Simulation summary

| Crystal | Symmetry | Case | Method | Quadrupole splitting (Au) [mm/s] | Field gradient Vzz (Au) [×10²¹ V/m²] | Field gradient's asymmetry (Au) |
|---|---|---|---|---|---|---|
| tetragonal HfPtAu | I4mm | 197Au Mössbauer effect | r²SCAN | -1.91 | -18.0 | 0.00 |